First-principles data

Hg₃ZnSe₄ (I4̄2m), (100) surface plane, 6.0 Å thick by GAM → conduction band minimum below the vacuum level 4.6 eV
ZrSn₃O₈ (Immm) by r²SCAN → ΔHf -2.3 eV atom⁻¹
CsKMg₂SbAs (Imm2) by r²SCAN → ΔHf -0.8 eV atom⁻¹
La₆CoTe₂ (P31m), point defect Y_{La} (13-fold site), substitution level 1/18 by PET-OMat-S (machine-learned potential) → substitution energy E_sub 0.3 eV
CrRh2Se4 (P-1), Mn substituting for Rh, 1 in 8 by HSE06 (remark: doubtful: it includes the strain energy of another functional's geometry) → substitution energy E_sub -0.4 eV
Hf₄NiAl (I422), point defect Ga_{Al}, substitution level 1/4 by PBEsol → electronic DOS in a window of about ±0.4 eV centered on the Fermi energy 1.099 states/eV per atom
CuGe₂P₃ (Imm2), point defect Pᵢ×, supercell size: 30 atoms, reference: pure elements by PBEsol → E_f 2.6 eV
ScPbIO6 (P312), (11-20) surface, 8.1 Å film by r²SCAN → ionisation energy 7.5 eV